Formula & Case & Theory & Remark & O 1s binding energy shift without final-state effects, relative to the O average in the defect-free film [eV] & Initial-state O 1s core-level shift (CLS) from the same atom's binding energy in the pristine structure [eV] \\
\hline
amorphous InGaZnO4 (cooled at 270 K/ps) & O atom (bonded to 1 In and 2 Ga; 1.66 Å from the defect) at interstitial H (charge +1; as a hydroxyl; nearest metals Zn at 2.3 Å, Zn at 2.4 Å, Ga at 2.5 Å, Ga at 2.8 Å and In at 3.2 Å) & DFT-r2SCAN & not checked against measurements; a learned potential made the glass; without the cell's charged background, about 0.2 eV higher per unit of positive charge; with the core hole its sign may differ & 0.49 & 0.53 \\